Computed values

AgZnGaSe3 (Cm), (010) surface, 6.0 Å film by HSE06 -> calculated energy band gap 2.48 eV
Al2GeTe (I-42d) by PBEsol+D3 -> calculated energy band gap 0.99 eV
Mn2AuN (R-3m), (11-20) surface, 4.3 Å film by HISS -> calculated energy band gap 0.00 eV
In2CoNiSb2 (R3m), (11-20) surface, 4.3 Å film by vdW-DF-C09 -> calculated energy band gap 0.00 eV
Ca-Au-Ag-Zn compound CaAu2AgZn2 (P-3m1, no. 164), (11-20) surface plane, t_film = 8.9 Å by HSE06 -> calculated energy band gap 0.00 eV
SrCaAu4Al2 (C2/m) by mBEEF -> calculated energy band gap 0.00 eV
RhZn (Pm-3m) by HSE06 -> calculated energy band gap 0.00 eV
ordered PtS0.25SeTe0.75 (Pm, no. 6), two-dimensional crystal, 2-layer stack by HISS -> calculated energy band gap 0.00 eV
V-Mo-Pd compound V2MoPd (P4/mmm, no. 123), (110) surface plane, t_film = 10.8 Å by HSE12s+SOC -> calculated energy band gap 0.00 eV
Hf2CN4 (10-11) surface (P-3m1, no. 164), t_film = 14.2 Å by HSE06 -> calculated energy band gap 3.72 eV
Mo-Ni-Zn compound MoNi2Zn, (110)-oriented film, roughly 7 Å in thickness, outermost Mo sites occupied by W by LDA -> calculated energy band gap 0.00 eV
Ca-Y-Pt compound CaYPt2 (Fm-3m, no. 225), (110) surface plane, t_film = 7.3 Å by HSEsol -> calculated energy band gap 0.00 eV
Ru-Ir compound Ru3Ir (P-6m2, no. 187) by HSE06 -> calculated energy band gap 0.00 eV
barium vanadium tin fluoride (BaVSn2F8) (P-1, no. 2) by HISS -> calculated energy band gap 2.73 eV
Hf-Ta-W-Sn compound HfTaWSn (Pm, no. 6) by mBEEF -> calculated energy band gap 0.00 eV
Mg-In-Sn compound Mg5In2Sn2, (001)-oriented film, ~12 Å thick, indexed on the ordered crystal's axes, outermost In replaced by Al by HSE06 -> calculated energy band gap 0.00 eV
Ag2HgSiS3Te (010) surface (Cm, no. 8), t_film = 11.9 Å by HSE06 -> calculated energy band gap 1.91 eV
Ba5ZnIn2 (Pbam), (010) surface, 7.1 Å film by HSE06 -> calculated energy band gap 0.00 eV
nickel rhenium oxide (NiRe2O8) (P-3m1, no. 164), two-dimensional crystal, 2-layer stack by HISS -> calculated energy band gap 5.81 eV
BiSO3F (P21/m), (010) surface, 10.6 Å film by LDA -> calculated energy band gap 2.59 eV
orthorhombic-I ZrO2 (Pbca), (010) surface, 5.0 Å film by PBEsol -> calculated energy band gap 3.62 eV; vs experiment: bulk ZrO2 (phase not stated): band gap 5.8 eV
PtZn3 (I4/mmm), (100) surface, 9.3 Å film by PBEsol -> calculated energy band gap 0.00 eV
YFeF6 (Fm-3m), (001) surface, 4.1 Å film by PBEsol+DMFT -> calculated energy band gap 4.71 eV
IrGa4Al (I4/mcm) by HSE06 -> calculated energy band gap 0.00 eV